Computed values

When ZrNbSe4 [P2/m] is calculated with r2SCAN+rVV10, the atomic volume is 24 Å³ per atom.
We ran BEEF-vdW, on RPBE's structures on the (100) surface plane of Zr₆C₂O [#58] (slab: large) and found that its H adsorption energy (BEEF-vdW) is -1.07 eV.
We ran DFT-r2SCAN on Ga₃W(NO₂)₄(NO₃)₁₆ [#1] and found that its calculated band-gap energy is 0.3 eV.
When HgBeS2 [I-42d] is calculated with an optimally tuned hybrid (PBE-based, with a spin-orbit correction), the calculated lowest direct band gap minus fundamental band gap from the optimally tuned hybrid is 0.00 eV.